DFT results

bare Al(111) slab, surface Al atom (bonded to 6 Al, and to F of the adsorbate; 0.4 Å above the adsorbate-free surface's top heavy atom) beside intact adsorbed WF6, adsorption density 0.91 nm⁻² by RPBE ΔSCF on r2SCAN+rVV10 geometries (remark: its lab check passed, but had no case like this; partly dissociated, with a bond stretched by over 18%; at best metastable, as a reacted form is lower) → Al 2p3/2 core-level binding energy relative to E_F (calibrated against one experimental peak) 73.24 eV, Al 2p3/2 relative binding energy (substrate line set to zero) 0.59 eV
α-Al₂O₃ with a hydroxylated (0001) facet carrying terminal OH at 5.1 nm⁻² and bridged OH at 5.1 nm⁻², surface Al atom (bonded to 4 O, and to O of the adsorbate; 1.5 Å below the adsorbate-free surface's top heavy atom) beside intact adsorbed acetylacetone (enol), adsorption density 0.73 nm⁻² by PBEsol ΔSCF on r2SCAN+rVV10 geometries (remark: its calibration, in a metal, may not carry over; a bond of the surface opens) → E_B(Al 2p3/2) (adsorbate-free surface E_vac = 0, calibrated to one experimental line) 79.95 eV
bare AlN(10-10), surface Al atom (bonded to 3 N, and to F of the adsorbate; level with the adsorbate-free surface's top heavy atom; one of 2 alike) beside reacted XeF2 (split into Xe (on Al) and 2 × F (on Al)), coverage 1.08 per nm² by r2SCAN ΔSCF on r2SCAN+rVV10 geometries (remark: its lab check passed, but had no case like this; its calibration, in a metal, may not carry over; other products may be lower; less sure, as electrons probably drifted into a level that the hole pulls down) → E_B(Al 2p3/2) (adsorbate-free surface E_vac = 0, calibrated to one experimental line) 78.09 eV